First-principles data

[rev-vdW-DF2] CH3C(CH3)CHC(CH3)CH3 adsorbed on Ru(10-15): nearest-neighbour C_ads–Ru_surf distance = 2.14 Å, longest C-C bond length in the adsorbate = 1.52 Å